Computed values

compound & space group & case & method & remark & result \\
\hline
In4Ga3As3Sb4 & P1 & Se substituting for As (next to 4 In), 1 in 6 & PBEsol & doubtful & substitutional energy -0.24 eV \\
PtCu2 & - & (001) film, about 11 Å thick & HSEsol & - & calculated E_g 0.00 eV \\